When the etch step *TiF2 + *O + HF(g) + HF(g) → *TiF2-F + *O-H + HF(g) (HF splitting its H-F bond over TiF2 and O, with a second HF as the proton's relay) on fluorinated rutile TiO2(110), with 5.2 terminal F and 5.2 bridging F per nm² (at a site where one Ti atom starts bonded to O at 1.86, O at 1.90, O at 1.90, O at 2.02, F at 1.97, F at 1.97 Å, 1.15 nm² cell) is calculated with r2SCAN+rVV10 (remark: sensitive to the slab's thickness; the surface is metastable, as it has a lower form), the titanium-fluorine distance in the transition-state geometry, for the bond that forms is 2.01 Å, the fluorine-hydrogen distance in the transition-state geometry, for the bond that forms is 1.11 Å, the oxygen-hydrogen distance in the transition-state geometry, for the bond that forms is 1.23 Å, the r‡(F-H), shorter of two cleaved bonds is 1.17 Å, the F-H interatomic distance at the saddle point, longer of two bonds the reaction breaks is 1.19 Å and the lower bound on the barrier's imaginary frequency along the reaction coordinate at the transition state is 985 cm^-1.